First-principles data

a-Al$_2$O$_3$ (7.2 F/nm²), Cl atom (bonded to Si; one of 2 alike) of intact adsorbed SiHCl3, adsorbate coverage of 0.90 per nm² by PBEsol ΔSCF on r²SCAN+rVV10 geometries (remark: its lab check passed, but had no case like this; one small patch, and a learned potential made the glass; the surface is metastable, as it has a lower form; at best metastable, as a reacted form is lower) → Cl 2p3/2 core-level binding energy (CLBE, from the surface's pre-adsorption vacuum level, aligned to one measured peak) 206.48 eV
t-Hf$_{0.5}$Zr$_{0.5}$O$_2$ (P42/nmc) with 1.56% C on the anion sites and 1.56% compensating O vacancies (per O site), zero external stress, random alloy modelled by one Hf$_{16}$Zr$_{16}$CO$_{62}$ SQS by r²SCAN+rVV10 → mean Bader charge on Hf atoms 2.73 e, mean Bader charge on Zr atoms 2.67 e, mean Bader charge on O atoms -1.36 e, mean Bader charge on C atoms -1.94 e
IGZO (space group #10), complex of an In vacancy and Zn-site Al (VIn–AlZn), cation-ordered structure, In site coordinated by 6 O, average distance 2.19 Å, total magnetic moment 2 μB for q = 0 and 1 μB for q = -1 by HISS (remark: one charge is never the lowest (negative U); the same atoms are lower as another defect; the spin is unsure; such values missed their lab check) → relaxation energy in charge state 0, from the equilibrium geometry of charge state -1 1.45 eV, Huang–Rhys factor in charge state 0, starting from the geometry of charge state -1 49, effective harmonic phonon energy of the q = 0 potential energy curve in the 0/-1 configuration coordinate diagram 27 meV, relaxation energy in charge state -1, from the equilibrium geometry of charge state 0 1.55 eV, Huang–Rhys factor in charge state -1, starting from the geometry of charge state 0 45, effective harmonic phonon energy of the q = -1 potential energy curve in the 0/-1 configuration coordinate diagram 31 meV
gallium arsenide (space group #216), ordered substitutional alloy with Te occupying 1/8 of the As sites, cell formula Ga$_8$As$_7$Te, SG F$\bar{4}$3m, charge 0, tensile axis [111], other σ$_{ij}$ = 0 by HSE06 on r²SCAN geometries (remark: on a coarse k-mesh that may miss the band edges) → band gap at the r2SCAN peak stress (highest occupied to lowest unoccupied level, zero if the solute adds carriers) 0.00 eV
H-substituted α-Ga$_2$O$_3$ (R-3c, 1.04% H on the O site, 6.5×10²⁰ cm⁻³), periodic arrangement of neutral dopant atoms, cell size and shape as in the undoped r2SCAN bulk by DFT (r2SCAN) (remark: the same calculation in HSE06 missed its lab check) → spin-orbit-induced relative change in m*$_{opt}$ of the undoped host at equivalent rigid-band electron doping 0.0 %
Si on Ga's site with added H near the interface of Al2O3 on Al0.25Ga0.75N(0001), at a depth of 3.4 Å in Al$_{0.25}$Ga$_{0.75}$N, measured from interface 1 between its Ga face (0001) and Al$_2$O$_3$ by hybrid DFT (HSE06) (remark: one site in one model; the passivant doesn't stay bonded at the defect; not checked against measurements) → energy change upon passivation, with atoms supplied by or released as H$_2$ molecules and the Fermi energy at the center of the Al$_{0.25}$Ga$_{0.75}$N bandgap (negative when exothermic) 1.12 eV
silicon (space group #227), Ta substituting for Si at the 30° Shockley partial, Burgers vector 1/6⟨112⟩, line along ⟨110⟩, glide plane (111), core structure: glide set, with its core atoms paired along the line, one defect per 15.4 Å of line by dielectric-dependent r²SCAN hybrid on r²SCAN geometries (remark: the same calculation in r2SCAN missed its lab check) → binding energy to the dislocation (positive = attractive) for a mid-gap Fermi level, charge state +1 at the core and 0 in the bulk 1.19 eV
substitutional Sn on the Ru site in amorphous Ru$_{46}$W$_{28}$N$_{26}$, mean of the per-site values by PBEsol on r²SCAN geometries (remark: not checked against measurements; a learned potential made the glass; only 1 site gave a value; sites were chosen for an easy hop of the host's atom) → impurity–vacancy binding energy with a neighboring V_Ru (positive values mean attraction) 0.81 eV
clean hexagonal La$_2$O$_3$(0001), surface O atom (bonded to 2 La, and to Mo of the adsorbate; 1.0 Å above the adsorbate-free surface's top heavy atom) beside intact adsorbed MoF6, adsorbate coverage of 0.83 per nm² by r²SCAN on r²SCAN+rVV10 geometries (remark: partly dissociated, with a bond stretched by over 18%; at best metastable, as a reacted form is lower; a bond of the surface opens; a little less sure, as it converged slowly) → Bader charge on O in the core-hole state, including the charge of the hole -0.64 e
CoCl2(10-14) with one added CoCl2 unit, reaction Co(CO)* + CO(g) → Co(CO)2* at the added Co atom (originally bonded to 4 Cl), 1.49 nm² cell by RPBE//r²SCAN+rVV10 (remark: not checked against measurements; its electronic state is in doubt) → energy change on ligand uptake -0.53 eV
W monomer at an A step (square microfacet) on Os(0001) by transition-state theory on PBEsol with r²SCAN+rVV10's prefactor (remark: the same calculation in r2SCAN+rVV10 missed its lab check on barriers) → rate constant k(25 °C) per path for hops along the step's lower edge 8.8e-15 s⁻¹, rate constant k(100 °C) per path for hops along the step's lower edge 1.9e-09 s⁻¹, rate constant k(250 °C) per path for hops along the step's lower edge 0.0024 s⁻¹, rate constant k(400 °C) per path for hops along the step's lower edge 5.7 s⁻¹
lone Ag adatom on an octahedrally coordinated (1T) SnS$_2$ monolayer by HSE06//r²SCAN+rVV10 (remark: the same calculation in r2SCAN+rVV10 missed its lab check on barriers; the program warned about an electronic state; may depend on the cell and k-mesh) → E$_d$ (hopping, easiest direction) 0.233 eV